compound, space group, case, theory, remark, result
MgSc2SiO6, R-3, -, GW (G₀W₀@r2SCAN), -, "calculated direct gap E_g,dir 7.326 eV"
delta′-NbN, P63/mmc, "+3% uniaxial strain along [11-20], other dimensions held", HISS+SOC, -, electronic DOS in a window of about ±0.2 eV centered on the Fermi energy 0.128 states/eV per atom
Ag2TiN2, P-3m1, -, hybrid DFT (HSE06), -, electronic DOS in a window of about ±0.2 eV centered on the Fermi energy 0.184 states/eV per atom; Voigt–Reuss–Hill shear modulus 59.75 GPa; Young's modulus E in the Hill approximation 158.3 GPa; elastic tensor component C11 293.1 GPa; elastic tensor component C12 104.8 GPa; elastic tensor component C13 92.90 GPa
Mg3FeO4, Cmmm, -, PBEsol+DMFT, not the ground state, largest persistent d-electron local moment in the paramagnet 3.856 μB; highest instantaneous on-site magnetic moment of the d electrons 3.874 μB
HfCoGe2, P4/nmm, -, vdW-DF2, -, volume 17 Å³ per atom
NpCo2, Fd-3m, +2.25% biaxial strain in the (001) plane, DFT (r2SCAN), -, total magnetic moment per atom 0.6 Bohr magnetons per atom
HgSiSbAs, I2_12_12_1, -, DFT (r2SCAN), -, formation energy 0.1 eV/atom
ordered TlBr0.8I0.2, C2/m, -, hybrid DFT (HSE06), doubtful, average electron effective mass 0.31 m_0